Calculated properties

1. orthorhombic AlIrY (space group Pnma, no. 62): DFT-r2SCAN mean atomic volume 19.1 Å³ per atom